{"formula": "amorphous HfO2 with 6.7 OH per 100 Å² of surface", "case": "reaction O-H* + HfCl4 → O-HfCl3* + HCl at a full inhibitor layer of benzoic acid (bound by PhCOOH + OH* → C7H5O2* + H2O; 5.0 per nm²), 1.19 nm² surface unit cell, gas-phase pressure of 10 Pa", "xc": "transition-state theory on ωB97M-V//r2SCAN+rVV10", "remark": "not checked against measurements; from a constrained structure, not a true saddle; one patch of a glass that a learned potential made; the final products' energy is unknown; with estimated vibrations", "log10 of the net rate per site in s⁻¹ at 150 °C, for this reaction in the absence of competing ones": -39.3, "log10 of the net rate per site in s⁻¹ at 250 °C, for this reaction in the absence of competing ones": -32.0, "log10 of the net rate per site in s⁻¹ at 350 °C, for this reaction in the absence of competing ones": -27.1}
{"formula": "amorphous Al2O3 with 7.2 OH per 100 Å² of surface", "case": "reaction O-[C8H11O2Si]* + MoCl5 → O-MoCl4* + [C8H11O2Si]Cl at a full inhibitor layer of trimethoxy(phenyl)silane (bound by SiPh(OMe)3 + H* → SiC8H11O2* + CH4O; 1.8 per nm²), less one molecule per cell,, 1.11 nm² surface unit cell, gas-phase pressure of 10 Pa", "xc": "transition-state theory on optB88-vdW//r2SCAN+rVV10", "remark": "not checked against measurements; an unconfirmed saddle; one patch of a glass that a learned potential made; the slab has a lower form; with estimated vibrations", "log10 of the net rate per site in s⁻¹ at 250 °C, for this reaction in the absence of competing ones": 0.8, "log10 of the net rate per site in s⁻¹ at 400 °C, for this reaction in the absence of competing ones": 2.2, "log10 of the net rate per site in s⁻¹ at 550 °C, for this reaction in the absence of competing ones": 1.6}
{"formula": "bare cubic TaN(100), distorted", "case": "MoCl5 adsorbed on a full inhibitor layer of (dimethylamino)trimethylsilane (bound by SiMe3(NMe2) → SiC5H14N* + ½ H2; 1.9 per nm²), 1.54 nm² cell, gas at 10 Pa", "xc": "transition-state theory on optB88-vdW//r2SCAN+rVV10", "remark": "not checked against measurements; its electronic state is in doubt; the ideal slab's distortion is peculiar to this cell; with estimated vibrations", "log₁₀ of the equilibrium fractional surface coverage of the undissociated molecule at 400 °C, reactions excluded": 0.0}
{"formula": "clean (100)-oriented TiN surface", "case": "MoO2Cl2 adsorbed on a full inhibitor layer of pyrrole (bound by pyrrole → C4H4N* + ½ H2; 3.9 per nm²), less one molecule per cell,, in-plane cell area 1.78 nm²", "xc": "rev-vdW-DF2//r2SCAN+rVV10", "remark": "not checked against measurements", "energy of molecular adsorption, with negative values meaning bound [eV]": -3.08}
{"formula": "bare W(110)", "case": "reaction SiH2(NEt2)2 → SiH(NEt2)2* + H* (SiH2(NEt2)2 = bis(diethylamino)silane) at a full inhibitor layer of aniline (bound by aniline → C6H6N* + ½ H2; 2.7 per nm²), 1.48 nm² cell, gas at 10 Pa", "xc": "transition-state theory on r2SCAN+rVV10", "remark": "not checked against measurements; from a constrained structure, not a true saddle; the top may be a constrained point on the way into the layer; with estimated vibrations", "Arrhenius activation energy of the reaction from the adsorbed state at 250 °C [eV]": 0.53, "log10 of the pre-exponential factor for the reaction from the adsorbed state in s⁻¹ at 250 °C": 12.2, "log10 of the surface reaction rate constant relative to the adsorbed state, k in s⁻¹, T = 250 °C": 7.2, "log10(k_rev/s⁻¹) at 250 °C": 8.6, "log10 γ (γ = reaction probability per collision) at 250 °C": -4.4}
{"formula": "bare Cu(100) surface", "case": "reaction Hf(NMe2)4 → Hf(NMe2)3* + NMe2* (Hf(NMe2)4 = tetrakis(dimethylamido)hafnium) at a full inhibitor layer of aniline (bound by aniline → C6H6N* + ½ H2; 3.9 per nm²), in-plane cell area 1.01 nm²", "xc": "r2SCAN+rVV10", "remark": "not checked against measurements; a higher saddle may lie on the way; a lower path may exist; an unconfirmed saddle; the inhibitors move aside, over an unknown barrier", "ΔE‡ relative to the separated reactants [eV]": 1.98, "activation barrier relative to the adsorbed state [eV]": 2.78}
{"formula": "amorphous SiO2 with 4.1 OH per nm²", "case": "reaction O-H* + Ru(EtCp)2 → O-Ru(EtCp)* + EtCpH (Ru(EtCp)2 = bis(ethylcyclopentadienyl)ruthenium) at a full inhibitor layer of (dimethylamino)dimethyl(octyl)silane (bound by SiMe2(nOct)(NMe2) + H* → SiC10H23* + C2H7N; 2.8 per nm²), less one molecule per cell,, 1.45 nm² cell, gas at 10 Pa", "xc": "transition-state theory on ωB97M-V//r2SCAN+rVV10", "remark": "not checked against measurements; an unconfirmed saddle; one patch of a glass that a learned potential made; the reference layer relaxed to a lower form; the slab has a lower form; with estimated vibrations", "Arrhenius activation energy of the reaction from the adsorbed state at 250 °C [eV]": 2.28, "log10 of the surface reaction rate constant relative to the adsorbed state, k in s⁻¹, T = 250 °C": -10.9, "log10(k_rev/s⁻¹) at 250 °C": 9.4, "log10 γ (γ = reaction probability per collision) at 250 °C": -20.7}
{"formula": "(2×1)-reconstructed Si0.5Ge0.5(100) with each dimer atom capped by one H", "case": "reaction Ge-H* + Si3H8 → Ge-SiH2(SiH3)* + SiH4, 1.22 nm² surface unit cell, gas-phase pressure of 10 Pa", "xc": "transition-state theory on ωB97M-V//r2SCAN+rVV10", "remark": "r2SCAN+rVV10 missed its lab check on sticking probabilities; one random arrangement of the alloy; with estimated vibrations", "log10 of the surface reaction rate constant relative to the adsorbed state, k in s⁻¹, T = 250 °C": -9.9}
{"formula": "amorphous MoO3 with an OH density of 4.1 nm⁻², as a model of native Mo oxide", "case": "reaction O-[C4H12NSi]* + MoCl5 → O-MoCl4* + [C4H12NSi]Cl at a full inhibitor layer of bis(dimethylamino)dimethylsilane (bound by SiMe2(NMe2)2 + H* → SiC4H12N* + C2H7N; 2.0 per nm²), in-plane cell area 1.46 nm²", "xc": "HSE06-D3(BJ)//r2SCAN+rVV10", "remark": "not checked against measurements; one patch of a glass that a learned potential made", "ΔE‡ relative to the separated reactants [eV]": -0.08, "energy of the adsorbed products relative to the separated reactants [eV]": -0.60, "reaction energy including product desorption, relative to the separated reactants [eV]": -0.37}
{"formula": "amorphous InGaZnO4 with 6.9 OH per 100 Å² of surface", "case": "reaction O-H* + HfCp(NMe2)3 → O-Hf(C5H5)(NMe2)2* + HNMe2 (HfCp(NMe2)3 = (cyclopentadienyl)tris(dimethylamido)hafnium), 1.16 nm² surface unit cell, gas-phase pressure of 10 Pa", "xc": "transition-state theory on r2SCAN+rVV10", "remark": "this method missed its lab check on sticking probabilities; a lower path may exist; one patch of a glass that a learned potential made; the slab has a lower form; with estimated vibrations", "log10 of the net rate per site in s⁻¹ at 150 °C, for this reaction in the absence of competing ones": 0.5, "log10 of the net rate per site in s⁻¹ at 250 °C, for this reaction in the absence of competing ones": 2.8, "log10 of the net rate per site in s⁻¹ at 350 °C, for this reaction in the absence of competing ones": 3.9, "log10 of the net rate per site in s⁻¹ at 450 °C, for this reaction in the absence of competing ones": 3.5}
{"formula": "a-TiO2 (4.1 OH/nm²) bearing O-MoO2Br* from O-H* + MoO2Br2 → O-MoO2Br* + HBr", "case": "reaction MoO2Br* + H2 → MoHO2* + HBr, 1.46 nm² surface unit cell, gas-phase pressure of 10 Pa", "xc": "transition-state theory on ωB97M-V//r2SCAN+rVV10", "remark": "not checked against measurements; one patch of a glass that a learned potential made; the precursor's own reaction is doubtful", "log10 of the net rate per site in s⁻¹ at 150 °C, for this reaction in the absence of competing ones": -13.3, "log10 of the net rate per site in s⁻¹ at 250 °C, for this reaction in the absence of competing ones": -10.3, "log10 of the net rate per site in s⁻¹ at 350 °C, for this reaction in the absence of competing ones": -8.3, "log10 of the net rate per site in s⁻¹ at 450 °C, for this reaction in the absence of competing ones": -6.8}
{"formula": "bare Ru(0001) surface", "case": "reaction [C4H10O3Si]H* + Hf(NMe2)4 → [C4H10O3Si]Hf(NMe2)3* + HNMe2 (Hf(NMe2)4 = tetrakis(dimethylamido)hafnium) at a full inhibitor layer of butyltrihydroxysilane (bound by Si(nBu)(OH)3 → SiC4H11O3* + ½ H2; 5.1 per nm²), less one molecule per cell,, 1.57 nm² surface unit cell, gas-phase pressure of 10 Pa", "xc": "transition-state theory on optB88-vdW//r2SCAN+rVV10", "remark": "not checked against measurements; the reference layer relaxed to a lower form; with estimated vibrations", "Arrhenius activation energy of the reaction from the adsorbed state at 250 °C [eV]": 0.63, "log10 of the surface reaction rate constant relative to the adsorbed state, k in s⁻¹, T = 250 °C": 2.5, "log10 γ (γ = reaction probability per collision) at 250 °C": -9.6}
{"formula": "Si(110), with one H on each top Si atom", "case": "tetrakis(ethylmethylamido)hafnium adsorbed, 1.25 nm² cell", "xc": "transition-state theory on optB88-vdW//r2SCAN+rVV10", "remark": "not checked against measurements; crowded by its periodic images", "Arrhenius activation energy of molecular desorption at 250 °C [eV]": 0.94, "log10(k_des/s⁻¹) for molecular desorption at 150 °C": 7.7, "log10(k_des/s⁻¹) for molecular desorption at 250 °C": 9.9, "log10(k_des/s⁻¹) for molecular desorption at 350 °C": 11.3, "log10(k_des/s⁻¹) for molecular desorption at 450 °C": 12.3}
{"formula": "amorphous Si3N4 with 4.3 NH2 and 4.3 NH per nm²", "case": "reaction C2H5S2* + H* → ethanedithiol at a full inhibitor layer of 1,2-ethanedithiol (bound by ethanedithiol + NH2* → C2H5S2* + NH3; 3.4 per nm²), 1.16 nm² cell", "xc": "r2SCAN+rVV10", "remark": "this method missed its lab check on layers' densities and losses; its edge-sharing tetrahedra may be unusually reactive; one patch of a glass that a learned potential made; the adsorbed product is no minimum; the reference surface relaxed to a lower form; the slab has a lower form", "heat of reaction at the DFT energy level (ΔE), to adsorbed products [eV]": 2.93, "gaseous product desorption energy [eV]": 0.59}